formula, system, theory, remark, theoretical band gap (counting any defect levels) [eV]
polar orthorhombic (Pca21) ZrO2 with Nd on 12.5% of the cation sites and compensating vacancies on 3.12% of the O sites, "fully relaxed Zr28Nd4O62 supercell, one special quasi-random structure", HSE06 on r2SCAN+rVV10 geometries, not checked against measurements; the polar phase is strongly distorted; 4f levels left out, 5.20